Simulation summary

## Hf0.5Zr0.5O2 (polar orthorhombic Pca2₁) doped with Lu on 6.25% of the cation sublattice and charge-balanced by vacancies on 1.56% of O sites, in-plane cell vectors of the polar phase's (111) plane scaled by -2% biaxial strain, own orientation of lowest energy, one special quasi-random Hf15Zr15Lu2O63 cell
r2SCAN+rVV10 results
effective coordination number of Lu: 6.4
mean bond length of Lu: 2.201 Å
effective coordination number of Hf: 6.7
mean bond length of Hf: 2.117 Å
effective coordination number of Zr: 6.7
mean bond length of Zr: 2.129 Å